Simulation summary

| Compound | System | Theory | Remark | Result |
|---|---|---|---|---|
| H adsorbed on the Ru(10-15) surface with 2.4 preadsorbed EtCp ligands per nm² | supercell area of 1.69 nm² | optB88-vdW//rev-vdW-DF2 | the same calculation in rev-vdW-DF2 missed its lab check on clean surfaces | energy of formation from H2(g) -0.46 eV |
| (2×1)-reconstructed Ge(100) surface with each dimer atom capped by one H | N atom (in C6H18HfN3; bonded to 2 C and Hf; one of 3 alike) of the adsorbed product of the step Ge-H* + Hf(NMe2)4 → Ge-Hf(NMe2)3* + HNMe2, θ = 0.78 nm⁻² | r²SCAN+rVV10 | the product may have lower forms | N–C bond length 1.45 angstrom; N–Hf bond length 2.00 angstrom; height z (z = 0 at the top heavy atom of the adsorbate-free surface) 3.5 angstrom |
| 3C-silicon carbide | C-site Ir, net charge +1 per defect, number density 1 x 10^20/cm^3, scattering by free charge carriers excluded | HSE06 (partly with r²SCAN force constants) + T-matrix and Boltzmann transport | the same calculation in r2SCAN missed its lab check on dopants that give free carriers; the defect's scattering is probably a little low; from a small supercell, whose images affect the defect strongly | lattice thermal conductivity reduction at room temperature 69 %; 1/κ_defective − 1/κ_pristine at room temperature 4.0 m K/kW |
| amorphous In-Zn mixed oxide with a molar In-to-Zn ratio of 1:2 | Zn atom (bonded to 4 O at 1.97 to 2.05 Å), undefected host, quenched structure no. 1 | r²SCAN with semicore states | such values missed their lab check; a learned potential made the glass | zinc-67 quadrupolar coupling C_Q 17.3 MHz |